Calculated properties

At the PBE level, cubic AlMgKF₆ (F-43m) shows a magnetization M of 0.00 μ_B/atom.
According to r²SCAN with spin-orbit coupling, monoclinic SnLa₃Se₃ (C2) has a Rashba coupling strength αR at the bottom of the conduction band in r2SCAN of 0.09 eV Å, a r²SCAN single-axis weight of the spin polarisation at the bottom of the conduction band of 87 %, an overall proportion of CBM spin polarization along one axis from r2SCAN of 68 % and a valley splitting Δv of the valence band edge at the r²SCAN level of 0.000 meV.
At the r²SCAN level, CrNpS3 (Pnma) shows an average discharge voltage to a 0.05 V cutoff vs. Li metal of 0.91 V, a specific capacity Q for Li at potentials ≥ 0.05 V of 417 mAh/g and a volume expansion on discharge to 0.05 V vs. Li metal of 79 %.
At the PBE level, orthorhombic AlCu₂BS₄ (Pmn2₁) shows a calculated energy gap of 1.60 eV.
According to r²SCAN, cubic In₃Au₂Sb (Pn-3m) has a mean atomic volume of 24.5 Å^3/atom.
At the r²SCAN with independent particles and G0W0's gap, where absorption reaches 1 per μm level, orthorhombic BeSiO₃ (Aem2) (gap: G0W0, wavelength: 160, thickness: 500) (remark: by direct transitions alone, 1.31 eV above the indirect gap) shows a photon energy at which the absorption coefficient reaches 1 μm⁻¹ of 10.64 eV.
According to r²SCAN, tetragonal In₂Rh₂La (P4/nmm) has a mean atomic volume of 22.1 Å^3/atom.
According to r²SCAN, MgBe2S4 (Pnnm) has a mean atomic volume of 16.5 Å^3/atom.